Formula & Symmetry & System & Method & Near-Fermi-level density of states (DOS, window half-width ≈ 0.4 eV) [states/eV per atom] \\
\hline
rhombohedral Cu$_{3}$Si$_{2}$ & R$\bar{3}$m, No. 166 & neutral vacancy on the Si sublattice ($\mathrm{V_{Si}}$), 35-atom cell & GGA-PBEsol & 0.310 \\
hexagonal Au$_{2}$Nb & P6/mmm, No. 191 & Li-for-Nb substitution ($\mathrm{Li_{Nb}}$), 1 in 9 & r²SCAN & 0.373 \\